Calculated properties

Formula	Symmetry	Theory	Volume [Å³ per atom]
hexagonal ZrRh6Si4	P-6m2	r2SCAN	14.1